Computed values

Compound, Space group, Case, Theory, Remark, Result
ZnF2(110) surface, -, "ligand transfer F* + AlCl(CH3)2 → Cl* + AlF(CH3)2, which hands Cl to a top Zn atom (originally bonded to 5 F; already with 1 Cl in place of as many F), 1.65 nm² surface cell", ωB97M-V//r2SCAN+rVV10, not checked against measurements; other bonds change too; the product has a lower form, reaction energy (from the separated reactants to the separated products) 0.42 eV; desorption energy of the gaseous product 2.19 eV
Si–H bond oxidation in SiF3-H by aqueous H2O2, -, "3 additional explicit water molecules, 1 M etchant, stepwise oxidation", r2SCAN-D4/SMD//B3LYP-D4, this method missed its lab check, "Gibbs energy barrier at 25 °C (largest rise from the reactants or any minimum reached first) 23.3 kJ/mol; log10 of the Eyring rate per bond in s⁻¹ (25 °C, 1 mol/L of etchant) 8.7"
amorphous In-Ga-Zn oxide (In:Ga:Zn = 5:1:6), -, "O atom (bonded to 3 In and 1 Ga; 3.87 Å from the defect) at an O vacancy with one H 3.7 Å away (charge -1; as H on metal; the missing O was bonded to 2 In and 2 Zn; the metals nearest to the vacant site are Zn at 1.8 Å, In at 2.0 Å, Zn at 2.3 Å, In at 2.7 Å and In at 3.4 Å)", r²SCAN, "not checked against measurements; a learned potential made the glass; it may ionize in a larger cell; metals trap two of the electrons, and in HSE06 such forms are almost never as stable as charge +1; without the cell's charged background, about 0.2 eV higher per unit of positive charge; with the core hole its sign may differ", initial-state O 1s binding-energy shift (relative to its element's mean in the defect-free film) 0.10 eV; initial-state O 1s binding-energy shift (relative to the same atom without the defect) 0.02 eV
clean silver (111) surface, -, "ordered monolayer of the amine C18H39N (R-NH2 → RNH2*, R = octadecyl), 4.63 molecules per square nanometre, with 1 in the computational cell", optB88-vdW on rev-vdW-DF2 geometries, this kind of calculation missed its lab check; such changes were mostly too negative; noisy by about 0.05 eV, change in work function on coating -2.45 eV
corundum (Al2O3), -, "oxygen vacancy neighboring a carbon substitutional on oxygen (V_O–C_O), total spin moment of 0 μB in the 0 charge state and 1 μB in the -1 charge state", DD-r2SCAN, a lower electronic state was found; such values missed their lab check, vertical emission energy if radiative (electron capture at charge 0) 2.58 eV; vertical photoionization energy (electron release from charge -1) 5.54 eV; vertical emission energy if radiative (hole capture at charge -1) 4.61 eV; vertical photoionization energy (hole release from charge 0) 7.57 eV
Ir, Fm-3m, K on Ir's site, r²SCAN, not checked against measurements, solution energy (against bulk K) 5.19 eV
"Ru(10-10) slab, initially bare, with S surface coverage of 4.4 atoms per square nanometre", -, "reaction S(g) → S(surface), 0.92 nm² surface cell", r2SCAN+rVV10, this method missed its lab check; r2SCAN+rVV10's magnetism here may be an artefact, mean reaction energy (from zero up to this coverage) -6.15 eV
a-InGaZnO (In:Ga:Zn = 2:1:3), -, "In atom (bonded to 4 O; to 5 O without the defect; 2.46 Å from the defect) at an O vacancy (charge 0; the missing O was bonded to 3 In and 1 Zn; nearest metals In at 1.7 Å, Zn at 1.9 Å, In at 2.5 Å, In at 2.6 Å and In at 3.2 Å)", LAK on r2SCAN geometries, "such values missed their lab check, which had only other elements; a learned potential made the glass; includes a lasting rearrangement of the glass; the sign means little, as η is near 1", quadrupole coupling C_Q of ¹¹⁵In 257 MHz
"hydroxylated MgO(111), with 13.1 bridging OH per nm², after replacing 1.1 OH per nm² by F", -, 0.92 nm² cell, r2SCAN+rVV10, -, highest occupied level of the slab's upper half (relative to vacuum) -4.11 eV; lowest unoccupied level of the slab's upper half (relative to vacuum) -0.55 eV
amorphous SiO2 with 4.1 OH per nm², -, "band of the antisymmetric Si-C stretch of CH3 bonded to Si (mixed with the skeletal bend at Si bonded to two C and two O; rock of CH3 bonded to Si; one mode per cell) at the reacting site after the step O-H* + SiMe3(OEt) → O-SiMe2(OEt)* + CH4, 1.5 nm² cell", rev-vdW-DF2, "one small patch, and a learned potential made the glass; the product may have lower forms", mean length of the stretching bonds 1.857 Å
dangling bond of C3≡Si• type near the SiO2/4H-SiC(1-100) interface, -, "0.2 Å into the 4H-SiC from interface 1, total charge 0, reaction: Si• + HF → Si-F + H", r2SCAN+rVV10 + transition-state theory with a kT/h prefactor, "one path at one site in one model; the released atom ends up bonded, not free; a higher saddle may be missing; the products have a lower arrangement; not checked against measurements", log10 of the zero-point-corrected reverse rate per second (at 125 °C) 2.3; log10 of the zero-point-corrected reverse rate per second (at 400 °C) 6.9
wurtzite InN, -, "carbon substitutional on nitrogen (C_N), zero net charge, N↑ − N↓ = 1", HSE06 (partly with r2SCAN force constants) + T-matrix, "not checked against measurements; leaves out scattering by the defect's spin or reorientation; rough, as its electronic state depends on the k-points", "lowest resonant phonon-scattering frequency (sharp or broad, from the scattering phase shifts) 5.7 THz"
4H-SiC, P63mc, "Cl on C's site, 4H polytype, hexagonal (h) C site, neutral, 1 unpaired electron", r2SCAN + T-matrix, not checked against measurements; leaves out scattering by the defect's spin or reorientation, "lowest resonant phonon-scattering frequency (sharp or broad, from the scattering phase shifts) 6.7 THz"
CH2CH(CH2)N_ads → CH2CHCH2_ads + N_ads on aluminum-terminated NiAl(100), -, -, harmonic transition-state theory on rev-vdW-DF2, this method missed its lab check on barriers, "log10 of the forward rate constant in s⁻¹ (200 °C) 2.0; log10 of the forward rate constant in s⁻¹ (300 °C) 4.1; log10 of the forward rate constant in s⁻¹ (400 °C) 5.5; log10 of the backward rate constant in s⁻¹ (300 °C, per site at unit coverages) 0.3"
amorphous In-Zn-O with In:Zn = 1:3, -, "O atom (bonded to 1 In and 3 Zn; 2.92 Å from the defect) at an O vacancy holding one H (charge +1; as H on metal; the missing O was bonded to 4 Zn; nearest metals Zn at 1.9 Å, Zn at 2.0 Å, Zn at 2.1 Å, Zn at 2.7 Å and Zn at 3.4 Å)", LAK on r2SCAN geometries, such values missed their lab check; a learned potential made the glass, quadrupole coupling C_Q of ¹⁷O -1.93 MHz
"amorphous Si2N2O with surface concentrations [NH2] = 1.7 nm⁻², [OH] = 3.4 nm⁻² and [NH] = 3.4 nm⁻²", -, "etch step (*NH)2(*O)Si(OH) + H2O(g) → (*NH)(*O)Si(OH)2 + *NH2 (H2O breaking the Si-N back bond, with a neighbouring group of the surface as the proton's relay), Si site with initial bond lengths Si-O 1.62, 1.66 Å and Si-N 1.70, 1.73 Å, breaking the 1.73 Å bond, 1.18 nm² cell", r2SCAN+rVV10, "not checked against measurements; its edge-sharing tetrahedra may be unusually reactive; one patch of a glass that a learned potential made; one site of one small amorphous model; the surface is metastable, as it has a lower form", reaction energy (from the separated reactants to the product) -0.88 eV
amorphous InGaZnO4 with 6.9 OH per nm², -, "band of the bend of OH bonded to Ga and In (mixed with the bend of OH bonded to two Zn; the 3rd highest in wavenumber of 4 such; one mode per cell) at the reacting site before the step O-H* + WF6 → O-WF5* + HF, 1.2 nm² cell", r2SCAN+rVV10, "one small patch, and a learned potential made the glass", share of the named motion in the band 79 %
reaction Rh(hfac)(CO)2* → Rh(CO)2* + hfac* on Rh(111) precovered with 2.5 I per nm², -, "1.57 nm² cell, hfac: hexafluoroacetylacetonate", RPBE//rev-vdW-DF2, "the barrier may be too high, as the path starts above the reactants' lowest state; the reactant is unbound in this method, so this means little", activation barrier from the adsorbed reactant 0.77 eV
amorphous Ga-Zn-O with Ga:Zn = 1:2, -, "Zn atom (bonded to 4 O; 3.18 Å from the defect) at interstitial H (charge +1; as a hydroxyl; nearest metals Zn at 2.3 Å, Zn at 2.5 Å, Ga at 2.6 Å, Zn at 2.8 Å and Ga at 2.9 Å)", HSE06 on r2SCAN geometries, such values missed their lab check; a learned potential made the glass; includes a lasting rearrangement of the glass, quadrupole coupling C_Q of ⁶⁷Zn 23.7 MHz
chlorinated monoclinic HfO2(-111) surface at a Cl coverage of 9.2 nm⁻², -, "ligand transfer Cl* + Si(CH3)3(NMe2) → NMe2* + SiCl(CH3)3, which hands NMe2 to a top Hf atom (originally bonded to 4 O and 3 Cl), 1.31 nm² surface cell", HSE06-D3(BJ)//r2SCAN+rVV10, not checked against measurements; a far lower form of the product probably exists; includes the strain of a crowded layer; the product has a lower form, reaction energy (from the separated reactants to the separated products) 1.51 eV; desorption energy of the gaseous product 0.56 eV
"tetragonal SrTiO3(001) with SrO termination, initially bare, after exchange of 5.0 O/nm², each for 2 F", -, "reaction O(surface) + 2 HF(g) → 2 F(surface) + H2O(g), 1.21 nm² surface cell", r2SCAN+rVV10, "not checked against measurements; a rebuilt layer, which a real surface needn't reach", mean reaction energy (from zero up to this coverage) -2.67 eV; mean reaction energy (from 2.5 per nm² up to this coverage) -2.71 eV
amorphous Ga-Zn-O with Ga:Zn = 1:1, -, "Ga atom (bonded to 4 O; 3.58 Å from the defect) at an O vacancy (charge 0; the missing O was bonded to 2 Ga and 1 Zn; nearest metals Ga at 1.5 Å, Ga at 1.7 Å, Ga at 3.5 Å, Ga at 3.6 Å and Zn at 3.6 Å)", HSE06 on r2SCAN geometries, such values missed their lab check; a learned potential made the glass; includes a lasting rearrangement of the glass, quadrupole coupling C_Q of ⁷¹Ga 9.9 MHz
Si–Si bond cleavage by water in the Si cluster model SiF3-SiH2F in the aqueous phase, -, "associative mechanism, in pure water, 3 extra water molecules treated explicitly", PBE0-D3(BJ)/SMD//B3LYP-D4, this method missed its lab check, "Gibbs energy barrier at 25 °C (largest rise from the reactants or any minimum reached first) 82.8 kJ/mol; log10 of the Eyring rate per bond in s⁻¹ (25 °C, in pure water) -1.7"
(110) surface of silicon with every outermost atom terminated by a single hydrogen atom, -, "etch step Br2(g) → Br (held as an anion, near the surface but with no covalent bond to it) + Br (on the site's own Si and its neighbour Si), with the surface's Si-Si (the named bond) parted (the first reaction of Br2 near the Si-Si chain bond of (*Si)(*SiH)SiBr2; once the site has reacted with 1 HBr), 1.25 nm² surface cell", r2SCAN+rVV10, this method missed its lab check on barriers; another bond may react more easily, activation barrier (from the adsorbed state) 0.56 eV; transition-state energy (relative to the separated reactants) 0.18 eV; reverse barrier 0.35 eV; overall barrier (largest rise from any state to a later one) 0.56 eV
isolated slab with 6 metal-atom layers built from bulk P21/c Hf0.5Zr0.5O2 in the (001) orientation, -, "Hf/Zr planar ordering, 2×1 surface supercell, bare, 1 Ca_Hf and 1 V_O per 53 Å² cell, dopants in the central layers", r2SCAN+rVV10, not checked against measurements, mean change on doping in the bond vectors of cation layer 1 (counted from the face with the higher vacuum level before doping) 0.25 Å; mean change on doping in the bond vectors of cation layer 2 (counted from the face with the higher vacuum level before doping) 0.32 Å; mean change on doping in the bond vectors of cation layer 3 (counted from the face with the higher vacuum level before doping) 0.44 Å; mean change on doping in the bond vectors of cation layer 4 (counted from the face with the higher vacuum level before doping) 0.27 Å; mean change on doping in the bond vectors of cation layer 5 (counted from the face with the higher vacuum level before doping) 0.12 Å; mean change on doping in the bond vectors of cation layer 6 (counted from the face with the higher vacuum level before doping) 0.07 Å
a-InGaZnO (In:Ga:Zn = 3:1:2), -, "O atom (of a hydroxyl; neighbours Zn at 2.08 Å (which has 5 O), In at 2.16 Å (6 O); H at 0.976 Å; 0.98 Å from the defect) at interstitial H (charge +1; as a hydroxyl; nearest metals In at 2.4 Å, In at 2.4 Å, Ga at 2.4 Å, Zn at 2.6 Å and Zn at 3.2 Å), convolved with a 1 eV broadening function, energies calibrated on the observed peak of ZnO", r2SCAN with half a core hole, such values missed their lab check; a learned potential made the glass, onset of the O K-edge absorption (where the cross-section reaches 0.25 Mb) 533.19 eV; centroid of the O K-edge absorption (over 528 to 548 eV) 539.74 eV; peak energy of the O K-edge absorption (1st of 2 peaks) 537.2 eV; peak energy of the O K-edge absorption (2nd of 2 peaks) 540.6 eV
"TiN/o-HfO2/TiN stack in short circuit ((001)-oriented Pca2_1 film, Ti-terminated (111) electrodes)", -, "8 cation planes thick, rock-salt TiN strained to fit the film, abrupt single-domain model, polarization counted from cubic fluorite, with 1/2 O removed and 1/2 N added for each outermost cation at its top interface, polarized away from the top interface, at the interface that the polarization points away from", r2SCAN+rVV10, not checked against measurements, distance from the film's outermost cations to the electrode's first plane 2.76 Å; buckling of the electrode's first plane 0.17 Å; Bader charge of the nearer half of the electrode 6.92 e/nm²; mean Bader charge of the film's outermost N -1.80 e; mean Bader charge of the film's outermost O -1.39 e; greatest height of the film's N beyond its outermost cations 1.48 Å
gas-phase ion-pair formation e⁻ + ScCl2(NHtBu) → ScCl2⁻ + NHtBu⁺ (rearranged) + e⁻, -, -, r2SCAN-D4//ωB97X-D3(BJ), not checked against measurements, thermochemical threshold energy at 0 K 7.72 eV
wurtzite GaN, P6_3mc, "iron substitutional on gallium neighboring a boron substitutional on gallium (Fe_Ga–B_Ga), total spin moment of 4 μB in the +1 charge state and 5 μB in the 0 charge state", DD-r2SCAN, may be a broken-symmetry spin state, mass-weighted displacement ΔQ between the charge states (+1/0) 3.98 amu^½ Å; largest displacement of an atom between the charge states (+1/0) 0.56 Å
AlIn3As4, P-43m, "rhenium substitutional on indium (Re_In), ordered alloy, elemental reference states for all atomic chemical potentials", rev-vdW-DF2 with HSE06 band edges, not checked against measurements, formation energy with Fermi level in mid gap 2.97 eV; most stable charge with Fermi level in mid gap 1 e
a-InGaZnO (In:Ga:Zn = 2:3:1), -, "O atom (bonded to 2 In and 1 Ga at 1.81 to 2.18 Å), pristine, quenched model 4", LAK on r2SCAN geometries, such values missed their lab check; a learned potential made the glass, quadrupole coupling C_Q of ¹⁷O 4.92 MHz
"HfN/o-HfO2/HfN stack in short circuit ((001)-oriented Pca2_1 film, N-terminated (111) electrodes)", -, "8 cation layers thick, HfN (NaCl structure) strained to the film's in-plane lattice, single-domain state, abrupt interfaces, polarization zero at cubic fluorite", r2SCAN+rVV10, not checked against measurements, lower principal strain of the electrode to fit the film (positive if tensile) -5.8 %; higher principal strain of the electrode to fit the film (positive if tensile) -5.5 %